With RPA@r²SCAN, we obtain for HfTiGaSi₂ (hafnium titanium gallium silicide) (#8) a ΔH_mix relative to Hf₂GaSi₂ (Immm) and Ti₂GaSi₂ (Immm) of 8.110 meV atom⁻¹.